Calculated properties

| Crystal | Space group | Case | Functional | Result |
|---|---|---|---|---|
| AgNO3 | R-3c | - | HSEsol | calculated band gap 3.44 eV |
| rhombohedral PtNi₃ | R3̄m | +3% shear strain between [1-100] and [0001] | MEAM (force field) | strain energy Es 2.766 meV/atom; shear stress 2.459 GPa |
| trigonal SrSn₂Se₃ | P3̄m1 | - | PET-OMAD-S (machine-learned potential) | elastic modulus C44 43.04 GPa; νH 0.273; longitudinal wave speed cL in a polycrystal 3.843 km s⁻¹; polycrystalline transverse sound velocity 2.146 km s⁻¹; elastic Debye temperature θD 234.8 K |
| tetragonal Sb₄AlNAs₄ | I4̄ | +0.5% uniaxial strain along [110] | PBEsol | calculated band gap 0.00 eV |